formula & case & functional & absolute HOMO level on the vacuum scale, atom side [eV] & E$_{LUMO}$ vs. vacuum level on the side with the atom [eV] \\
\hline
Cr adatom on free-standing O-doped 1H-MoSe$_2$ monolayer (one upper-face Se replaced by O) & where it lands from above, in a periodic sheet of 81 atoms & r²SCAN+rVV10 & -4.21 & -4.03 \\